We ran r2SCAN+SOC on the (110) surface of BaSr2Ca3 (space group No. 123) (6.5 Å film) and found that its electronic DOS in a window of about ±0.2 eV centered on the Fermi energy is 1.475 states/eV per atom.
We ran BLYP on ordered W1.5Mo0.5Cr (space group No. 123) and found that its electronic DOS in a window of about ±0.2 eV centered on the Fermi energy is 0.558 states/eV per atom.
We ran MS-B86bl on the (110) surface of Ti2FeIn (space group No. 123) (4.1 Å film) and found that its electronic DOS in a window of about ±0.2 eV centered on the Fermi energy is 0.964 states/eV per atom.
When a film with its surfaces parallel to the (101) planes of Rh5Zn (about 10 Å thick ({331} on the underlying cubic axes), with Ir for the outermost Rh) is calculated with LDA, the electronic DOS in a window of about ±0.2 eV centered on the Fermi energy is 1.297 states/eV per atom.
When the (10-10) surface of Sc3Pd2Al3Si (space group No. 189) (18.4 Å film) is calculated with BLYP, the electronic DOS in a window of about ±0.2 eV centered on the Fermi energy is 0.522 states/eV per atom.
We ran HSE03 on VMo4 (space group No. 12) and found that its electronic DOS in a window of about ±0.2 eV centered on the Fermi energy is 0.440 states/eV per atom.
When the (001) surface of V3CrMn (space group No. 63) (6.1 Å film) is calculated with r2SCAN+rVV10, the electronic DOS in a window of about ±0.2 eV centered on the Fermi energy is 1.086 states/eV per atom.
We ran rMS-RPBEl on the (11-20) surface of CaNiSi2 (space group No. 194) (7.7 Å film) and found that its electronic DOS in a window of about ±0.2 eV centered on the Fermi energy is 0.399 states/eV per atom.
We ran LDA on ZrVTe4 (space group No. 10) (remark: doubtful) and found that its electronic DOS in a window of about ±0.2 eV centered on the Fermi energy is 0.663 states/eV per atom.
When CoGa2Al6 (space group No. 71) is calculated with TM, the electronic DOS in a window of about ±0.2 eV centered on the Fermi energy is 0.259 states/eV per atom.
We ran PBEsol on the (100) surface of La2Ni2Ga (space group No. 65) (9.8 Å film) and found that its electronic DOS in a window of about ±0.2 eV centered on the Fermi energy is 0.817 states/eV per atom.
We ran HSE06 on a film with its surfaces parallel to the (10-10) planes of TiTaAl (about 8 Å thick) and found that its electronic DOS in a window of about ±0.2 eV centered on the Fermi energy is 0.595 states/eV per atom.
When the (101) surface of Ca5Au4Ge (space group No. 123) (10.4 Å film) is calculated with r2SCAN+SOC, the electronic DOS in a window of about ±0.2 eV centered on the Fermi energy is 0.506 states/eV per atom.
When the (010) surface of Cu6Zn5Al (space group No. 65) (6.3 Å film) is calculated with HSE12s (remark: doubtful), the electronic DOS in a window of about ±0.2 eV centered on the Fermi energy is 0.440 states/eV per atom.
We ran PBEsol on In3Te2 (space group No. 166) and found that its electronic DOS in a window of about ±0.2 eV centered on the Fermi energy is 0.339 states/eV per atom, its Voigt–Reuss–Hill shear modulus is 19.34 GPa, its VRH Young's modulus is 49.39 GPa, its elastic constant C11 is 61.01 GPa, its elastic constant C12 is 23.18 GPa and its elastic constant C13 is 27.00 GPa.
We ran sX-LDA on L12 YPd3 (space group No. 221) and found that its electronic DOS in a window of about ±0.2 eV centered on the Fermi energy is 0.209 states/eV per atom and its mean Fermi velocity ⟨vF⟩ is 9.347 10⁵ m/s.
When the (0001) surface of Fe6Co (space group No. 166) (11.3 Å film) is calculated with BEEF-vdW, the electronic DOS in a window of about ±0.2 eV centered on the Fermi energy is 0.913 states/eV per atom, the spin polarisation in the vicinity of the Fermi level is -2.83 % and the largest atomic spin magnetic moment is 2.864 μB.
When the (100) surface of La4CoTe2 (space group No. 139) (12.1 Å film) is calculated with WC, the electronic DOS in a window of about ±0.2 eV centered on the Fermi energy is 1.055 states/eV per atom.
When the (101) surface of LaRhPF (space group No. 129) (10.7 Å film) is calculated with r2SCAN, the electronic DOS in a window of about ±0.2 eV centered on the Fermi energy is 0.296 states/eV per atom.
When the (100) surface of YCo2Ge2 (space group No. 129) (6.0 Å film) is calculated with SG4, the electronic DOS in a window of about ±0.2 eV centered on the Fermi energy is 0.723 states/eV per atom.
We ran r2SCAN on the (110) surface of VRuRhZn (space group No. 216) (6.3 Å film) and found that its electronic DOS in a window of about ±0.2 eV centered on the Fermi energy is 0.856 states/eV per atom.
When La3Te2S (space group No. 164) is calculated with HSE06, the electronic DOS in a window of about ±0.2 eV centered on the Fermi energy is 0.549 states/eV per atom.
We ran HSE06 on the (100) surface of SrMgIn3 (space group No. 119) (9.3 Å film) (remark: doubtful) and found that its electronic DOS in a window of about ±0.2 eV centered on the Fermi energy is 0.379 states/eV per atom.
We ran r2SCAN on YMnSiN (space group No. 129) and found that its electronic DOS in a window of about ±0.2 eV centered on the Fermi energy is 0.408 states/eV per atom, its spin polarisation in the vicinity of the Fermi level is 22.76 % and its largest atomic spin magnetic moment is 2.005 μB.
We ran PBEsol on Pt3Cu7 (space group C2/m) and found that its electronic DOS in a window of about ±0.2 eV centered on the Fermi energy is 0.437 states/eV per atom, its Voigt–Reuss–Hill shear modulus is 64.48 GPa, its VRH Young's modulus is 175.0 GPa, its Hill-averaged Poisson ratio is 0.357, its vL (polycrystal) is 4.613 km/s and its shear sound speed (polycrystalline) is 2.174 km/s.
We ran PBEsol on the (001) surface of NiSb2 (space group No. 205) (12.4 Å film) and found that its electronic DOS in a window of about ±0.2 eV centered on the Fermi energy is 0.419 states/eV per atom.
When the (010) surface of IrCu (space group No. 12) (8.0 Å film) is calculated with HSE03, the electronic DOS in a window of about ±0.2 eV centered on the Fermi energy is 0.604 states/eV per atom.
We ran HSE06 on Au2Zn2In (space group No. 127) and found that its electronic DOS in a window of about ±0.2 eV centered on the Fermi energy is 0.218 states/eV per atom.
When CaCuAl (space group No. 139) is calculated with HSE06, the electronic DOS in a window of about ±0.2 eV centered on the Fermi energy is 0.279 states/eV per atom.
We ran r2SCAN on the (10-10) surface of ZrNiAl (space group No. 189) (5.9 Å film) and found that its electronic DOS in a window of about ±0.2 eV centered on the Fermi energy is 0.777 states/eV per atom.
We ran LDA on Cr2AlC (space group No. 166) and found that its electronic DOS in a window of about ±0.2 eV centered on the Fermi energy is 0.861 states/eV per atom, its mean Fermi velocity ⟨vF⟩ is 2.214 10⁵ m/s, its spin polarisation in the vicinity of the Fermi level is -30.83 % and its largest atomic spin magnetic moment is 0.622 μB.
When the (110) surface of TiPdZnAl (space group F-43m) (8.7 Å film) is calculated with PBEsol, the electronic DOS in a window of about ±0.2 eV centered on the Fermi energy is 0.485 states/eV per atom.